r2SCAN+rVV10 run on IrIn2BiO8 [Cmmm], (010) surface, 6.9 Å film (remark: not the ground state) finished: electron affinity = 6.19 eV
r²SCAN run on HgCd3S2Te2(11-20) surface [P3m1], 6.5 Å film finished: electron affinity = 3.81 eV
GGA-PBEsol run on Nb5S4 [I4/m], Cl-for-S substitution, 1 in 12 finished: density of states within about 0.4 eV of the Fermi level = 0.499 states/eV per atom
r²SCAN run on TlSc3B [Pm-3m], neutral Sc vacancy defect, 35-atom cell finished: mean outward shift of the defect site's first shell of neighbours = 0.100 Å, largest shift of a host atom = 0.217 Å